Calculations on a 2D form of brucite MgH2O2 (1 layer) with rev-vdW-DF2 yield a heat of formation of -1.81 eV per atom.
With PET-OMat-S (machine-learned potential), we obtain for a 2D form of ZnCo3Br8 a heat of formation of -0.57 eV per atom.